DFT results

formula & symmetry & functional & remark & result \\
\hline
C$_{11}$H$_{17}$N$_{5}$O & P$\bar{1}$ & HSE06 & - & calculated E$_{g}$ (direct) 6.27 eV; calculated band gap including spin-orbit coupling 6.25 eV \\
PrTbH2Br4 & P-6m2 & HSE06 & 4f levels left out & calculated E$_{g}$ (direct) 4.49 eV \\